Calculated properties

formula, symmetry, case, method, remark, result, measured
AgLi7O4, No. 10, -, MACE-MPA-0 (machine-learned potential), -, V/N 13 Å³ per atom, -
NbWReS6, -, 2D slab, GGA-PBE, doubtful, hole effective mass (harmonic mean over directions) 3.552 mₑ, -
InGa2N3, P3m1, -2.4% uniaxial strain along [1-100], GGA-PBEsol, -, V/N 13 Å³ per atom, -
ordered Hf1.5Zr0.5N, No. 9, -, LDA, -, density of electronic states g(E) within roughly 0.4 eV on either side of the Fermi level 0.472 states/eV per atom, -
NiCdZnO3, Imm2, -, GGA-PBE, -, V/N 13 Å³ per atom, -
wurtzite gallium arsenide, No. 186, -, LDA, -, "elastic tensor component C33 163.4 GPa; elastic tensor component C44 36.82 GPa; Poisson's ratio ν_H in the Hill approximation 0.244; theoretical Vickers hardness (H_v, empirical model) 6.850 GPa; longitudinal sound speed in the polycrystalline material 4.977 km/s; v_t (polycrystal) 2.895 km/s", "GaAs (F-43m): Poisson's ratio 0.24, longitudinal speed of sound 5.09 km/s (298 K), transverse speed of sound 3.35 km/s (single crystal, 300 K, piezoelectrically active shear mode); GaAs (phase not stated): Knoop hardness 750 kgf/mm² (single crystal, 25 g indentation load)"
ordered Sn0.5Ge0.5O2, No. 65, +2% biaxial strain in the (001) plane, SevenNet-l3i5 (machine-learned potential), without LO-TO splitting, highest Γ-point phonon frequency 721 cm^-1, -
Cu3O4, Fd-3m, on the lattice of Co3O4, GGA-PBEsol, -, density of electronic states g(E) within roughly 0.4 eV on either side of the Fermi level 0.812 states/eV per atom; spin polarization near the Fermi level 17.70 %; highest spin moment of any atom 0.490 μ_B, -
ordered W0.25Mo0.75O3, No. 6, +1.2% biaxial strain in the (001) plane, r²SCAN+rVV10, -, total energy per atom referenced to zero strain 2.778 meV/atom; average of the two in-plane principal stresses (tension taken as positive) 2.938 GPa, -
ScLaBiFeO6, No. 146, +0.8% biaxial strain in the (0001) plane, GGA-PBEsol, -, highest spin moment of any atom 3.932 μ_B; total energy per atom referenced to zero strain 1.393 meV/atom; average of the two in-plane principal stresses (tension taken as positive) 2.350 GPa, -
TlSe, Pm-3m, -, LDA, -, E_f -0.1 eV per atom, TlSe (I4/mcm): formation enthalpy -61.3 kJ/mol (298 K)
V6PtSi, No. 200, -, GGA-PBE, -, unit-cell edge length a 4.760 Å; density 8.145 g/cm^3; mean nearest-neighbour distance 2.411 Å; minimum first-shell distance around Si 2.649 Å; largest Si–ligand distance in the first coordination shell 2.649 Å, -
MnCoNi2, No. 47, -, LDA, not the ground state; doubtful, V/N 10 Å³ per atom, -
Si5Ge3, P-43m, "-2.25% uniaxial strain along [110], other dimensions held", GFN1-xTB (tight binding), -, lowest q = 0 optical phonon frequency ν_opt (minus sign if imaginary) 73.85 cm^-1, -
YTaO2S2, No. 166, -, SevenNet-0 (machine-learned potential), -, lowest q = 0 optical phonon frequency ν_opt (minus sign if imaginary) -176.5 cm^-1, -
Sr2RuO2S2, No. 44, -, GGA-PBEsol, -, V/N 18 Å³ per atom, -
YTi2NbO8, No. 82, -, GGA-PBE, doubtful, hole effective mass (harmonic mean over directions) 1.961 mₑ, -
ordered SnS1.5Se0.5, No. 8, Cm order with 42% unlike pairs, r²SCAN+rVV10, -, total energy with respect to the Cm configuration with 38% unlike-atom pairs -0.114 meV/atom, -
AlB2-type niobium diboride, No. 191, -, PET-MAD-S 1.6 (machine-learned potential), -, G_H 161.5 GPa; VRH Young's modulus 381.0 GPa; elastic tensor component C11 430.4 GPa; elastic tensor component C12 72.88 GPa; elastic tensor component C13 127.6 GPa; elastic tensor component C33 282.4 GPa, Young's modulus 630 GPa
AgNiPI, No. 160, -, GGA-PBEsol, -, E_f 0.1 eV per atom, -
WO3, P4/nmm, -1.5% biaxial strain in the (100) plane, GGA-PBEsol, doubtful, conduction-band effective mass 0.23 mₑ, "unstrained WO3 (P21/c): electron mass 0.9 m_e (298 K, approximate value)"
In2Ga2N3F3, No. 146, -, r²SCAN, -, conduction-band effective mass 0.21 mₑ, -
B2 RuTa, Pm-3m, -, GGA-PBEsol, -, density of electronic states g(E) within roughly 0.2 eV on either side of the Fermi level 1.486 states/eV per atom; avg. Fermi velocity v_F 3.497 10⁵ m/s, -
La2FeAlO6, No. 123, -, GGA-PBE, -, magnetic moment per atom 0.2 Bohr magnetons per atom, -